crystal  space group  case  experimental value  functional  calculated smallest valence-to-conduction band gap at the same k-point [eV]
calcium oxide  -  -  smallest direct gap 6.88 eV (NaCl structure, 2 K, at X)  GW (G0W0 from PBE)  6.323
pyrochlore Lu2Ti2O7  Fd-3m  -1% biaxial strain in the (001) plane  -  PBE  2.453